{"formula": "niobium triselenide", "sg": "P21/m, #11", "xc": "rev-vdW-DF2", "volume [Å³ per atom]": 21}
{"formula": "TiMoCo4Ag2", "sg": "P-4m2, #115", "xc": "GGA-PBEsol", "formation energy per atom [eV/atom]": 0.2}
{"formula": "Li2RaGeSe4", "sg": "I-42m, #121", "case": "-2.4% [100] uniaxial strain", "xc": "r²SCAN", "computed VBM–CBM gap [eV]": 1.9}
{"formula": "Si3O4", "sg": "P21/c, #14", "xc": "rVV10", "mean first-shell distance at the Si site [angstrom]": 1.815}